First-principles data

crystal, symmetry, case, theory, result
wurtzite GaN, P63mc, "Mn on Ga's site next to Zn on Ga's site, charge 0, spin 3/2, about Cs symmetry, nucleus: Ga with 4 N at 1.93 to 2.00 Å, 3.18 Å from the atom with the most spin", HSE06, quadrupole coupling eQVzz/h of ⁶⁹Ga 17.6 MHz; field-gradient asymmetry η 0.08; net spin on the atom (in its Voronoi cell) 0.005 electrons; net s spin on the atom (in its PAW sphere) 0.003 electrons; net p spin on the atom (in its PAW sphere) 0.003 electrons; net d spin on the atom (in its PAW sphere) -0.001 electrons
beta-gallia, -, "N dopant on an O site next to a Ca dopant on a Ga site, charge +3, spin 1/2, on the O site with 3 Ga at a mean 1.91 Å and the Ga site with 6 O at a mean 2.00 Å, about C1 symmetry, nucleus: Ga with 5 O at 1.84 to 2.15 Å, 2.72 Å from the atom with the most spin", PBEsol on HSE06 geometries, quadrupole coupling eQVzz/h of ⁶⁹Ga 35.2 MHz; net spin on the atom (in its Voronoi cell) 0.007 electrons